{"formula": "rhombohedral Sc3SnS6", "sg": "R-3", "case": "at a temperature of 300 K", "xc": "r2SCAN meta-GGA", "frequency at which the normalised accumulated lattice thermal conductivity reaches 50% [cm-1]": 41, "frequency at which the normalised accumulated lattice thermal conductivity reaches 90% [cm-1]": 137}
{"formula": "hexagonal AgCuFe2O4", "sg": "P-6m2", "case": "at a temperature of 600 K", "xc": "r2SCAN+U", "frequency at which the normalised accumulated lattice thermal conductivity reaches 50% [cm-1]": 86, "frequency at which the normalised accumulated lattice thermal conductivity reaches 90% [cm-1]": 225}
{"formula": "FeB-type titanium monosilicide", "sg": "Pnma", "case": "at a temperature of 600 K", "xc": "r2SCAN meta-GGA", "frequency at which the normalised accumulated lattice thermal conductivity reaches 50% [cm-1]": 135, "frequency at which the normalised accumulated lattice thermal conductivity reaches 90% [cm-1]": 239}
{"formula": "tetragonal Hf2ZrPt4Sb4", "sg": "I-42m", "case": "at a temperature of 300 K", "xc": "r2SCAN meta-GGA", "frequency at which the normalised accumulated lattice thermal conductivity reaches 50% [cm-1]": 41, "frequency at which the normalised accumulated lattice thermal conductivity reaches 90% [cm-1]": 92}
{"formula": "Co3Al2Si3O12 garnet", "case": "at a temperature of 300 K", "xc": "r2SCAN+U", "frequency at which the normalised accumulated lattice thermal conductivity reaches 50% [cm-1]": 120, "frequency at which the normalised accumulated lattice thermal conductivity reaches 90% [cm-1]": 510}
{"formula": "orthorhombic SiTe (silicon monotelluride)", "sg": "Cmc21", "case": "at a temperature of 600 K", "xc": "r2SCAN+rVV10", "frequency at which the normalised accumulated lattice thermal conductivity reaches 50% [cm-1]": 59, "frequency at which the normalised accumulated lattice thermal conductivity reaches 90% [cm-1]": 227}
{"formula": "MnGa2SeS3", "sg": "P1", "case": "at 300 K", "xc": "r2SCAN meta-GGA", "frequency at which the normalised accumulated lattice thermal conductivity reaches 50% [cm-1]": 43, "frequency at which the normalised accumulated lattice thermal conductivity reaches 90% [cm-1]": 76}
{"formula": "orthorhombic LaCoB3O7", "sg": "Cmme", "case": "at a temperature of 300 K", "xc": "r2SCAN+U", "frequency at which the normalised accumulated lattice thermal conductivity reaches 50% [cm-1]": 90, "frequency at which the normalised accumulated lattice thermal conductivity reaches 90% [cm-1]": 491}
{"formula": "BaAs", "sg": "P-62m", "case": "at 300 K", "xc": "r2SCAN+rVV10", "frequency at which the normalised accumulated lattice thermal conductivity reaches 50% [cm-1]": 41, "frequency at which the normalised accumulated lattice thermal conductivity reaches 90% [cm-1]": 89}
{"formula": "tetragonal ZnGa2Se4 (zinc gallium selenide)", "sg": "P-42m", "case": "at a temperature of 600 K", "xc": "r2SCAN meta-GGA", "frequency at which the normalised accumulated lattice thermal conductivity reaches 50% [cm-1]": 48, "frequency at which the normalised accumulated lattice thermal conductivity reaches 90% [cm-1]": 93}
{"formula": "CsTbS2", "sg": "R-3m", "case": "at 300 K", "xc": "r2SCAN+rVV10", "frequency at which the normalised accumulated lattice thermal conductivity reaches 50% [cm-1]": 50, "frequency at which the normalised accumulated lattice thermal conductivity reaches 90% [cm-1]": 108}
{"formula": "rhombohedral Ca4RuO6", "sg": "R-3c", "case": "at a temperature of 600 K", "xc": "r2SCAN meta-GGA", "frequency at which the normalised accumulated lattice thermal conductivity reaches 50% [cm-1]": 80, "frequency at which the normalised accumulated lattice thermal conductivity reaches 90% [cm-1]": 288}
{"formula": "orthorhombic La2PtO4", "sg": "Cmce", "case": "at a temperature of 600 K", "xc": "r2SCAN meta-GGA", "frequency at which the normalised accumulated lattice thermal conductivity reaches 50% [cm-1]": 66, "frequency at which the normalised accumulated lattice thermal conductivity reaches 90% [cm-1]": 344}
{"formula": "Ba4Mn3TiO12", "sg": "R-3m", "case": "at 300 K", "xc": "r2SCAN+U", "frequency at which the normalised accumulated lattice thermal conductivity reaches 50% [cm-1]": 62, "frequency at which the normalised accumulated lattice thermal conductivity reaches 90% [cm-1]": 267}
{"formula": "monoclinic AgIn(SeO4)2", "sg": "C2/m", "case": "at a temperature of 300 K", "xc": "r2SCAN meta-GGA", "frequency at which the normalised accumulated lattice thermal conductivity reaches 50% [cm-1]": 50, "frequency at which the normalised accumulated lattice thermal conductivity reaches 90% [cm-1]": 203}
{"formula": "SnS2", "sg": "Fd-3m", "case": "at 600 K", "xc": "r2SCAN meta-GGA", "frequency at which the normalised accumulated lattice thermal conductivity reaches 50% [cm-1]": 40, "frequency at which the normalised accumulated lattice thermal conductivity reaches 90% [cm-1]": 76}
{"formula": "cubic Zr3Pd3Sb4", "sg": "I-43d", "case": "at a temperature of 600 K", "xc": "r2SCAN meta-GGA", "frequency at which the normalised accumulated lattice thermal conductivity reaches 50% [cm-1]": 36, "frequency at which the normalised accumulated lattice thermal conductivity reaches 90% [cm-1]": 117}
{"formula": "tetragonal Ag2BeGeS4", "sg": "I-4", "case": "at a temperature of 300 K", "xc": "r2SCAN meta-GGA", "frequency at which the normalised accumulated lattice thermal conductivity reaches 50% [cm-1]": 36, "frequency at which the normalised accumulated lattice thermal conductivity reaches 90% [cm-1]": 132}
{"formula": "triclinic YPSe2S2", "sg": "P-1", "case": "at a temperature of 600 K", "xc": "r2SCAN+rVV10", "frequency at which the normalised accumulated lattice thermal conductivity reaches 50% [cm-1]": 33, "frequency at which the normalised accumulated lattice thermal conductivity reaches 90% [cm-1]": 99}
{"formula": "monoclinic Ti(PO4)F", "sg": "C2/c", "case": "at a temperature of 600 K", "xc": "r2SCAN meta-GGA", "frequency at which the normalised accumulated lattice thermal conductivity reaches 50% [cm-1]": 90, "frequency at which the normalised accumulated lattice thermal conductivity reaches 90% [cm-1]": 359}
{"formula": "orthorhombic LiU3O8", "sg": "Amm2", "case": "at a temperature of 600 K", "xc": "r2SCAN+U", "frequency at which the normalised accumulated lattice thermal conductivity reaches 50% [cm-1]": 65, "frequency at which the normalised accumulated lattice thermal conductivity reaches 90% [cm-1]": 202}
{"formula": "cubic NbRhGe", "sg": "F-43m", "case": "at a temperature of 600 K", "xc": "r2SCAN meta-GGA", "frequency at which the normalised accumulated lattice thermal conductivity reaches 50% [cm-1]": 105, "frequency at which the normalised accumulated lattice thermal conductivity reaches 90% [cm-1]": 183}
{"formula": "orthorhombic Ca2CuCoN2", "sg": "Pmmm", "case": "at a temperature of 300 K", "xc": "r2SCAN meta-GGA", "frequency at which the normalised accumulated lattice thermal conductivity reaches 50% [cm-1]": 130, "frequency at which the normalised accumulated lattice thermal conductivity reaches 90% [cm-1]": 299}
{"formula": "SrAg(SO4)2", "sg": "P-1", "case": "at 300 K", "xc": "r2SCAN meta-GGA", "frequency at which the normalised accumulated lattice thermal conductivity reaches 50% [cm-1]": 52, "frequency at which the normalised accumulated lattice thermal conductivity reaches 90% [cm-1]": 168}